- Heusler TaCo<sub>2</sub>Al, point defect Ca<sub>Ta</sub>, site fraction 1/8: PBEsol substitution energy 1.5 eV
- UIr<sub>2</sub>Si<sub>2</sub>(100) surface (P4/nmm, no. 129), 8.1 Å slab: r2SCAN (remark: not the ground state) theoretical band gap 0.0 eV; vs experiment: bulk UIr2Si2 (CaBe2Ge2 type, P4/nmm): band gap = 0 eV (a metal, no gap)
- Ti2BrI5 (Amm2), Se substituting for I (site 2 of 3), 1 in 20: r²SCAN+D3(BJ)-ATM (remark: doubtful: the cells may differ in a second way, such as a distortion that only some of them made, so their differences needn't come from the stated change) total spin magnetic moment of the cell 3 μ_B, highest spin magnetic moment among all atomic sites 0.891 μ_B
- Co<sub>2</sub>FeSi (Fm-3m, no. 225), point defect Sb<sub>Co</sub>, site fraction 1/16: HSE06 (remark: doubtful) total spin magnetic moment of the cell 50 μ_B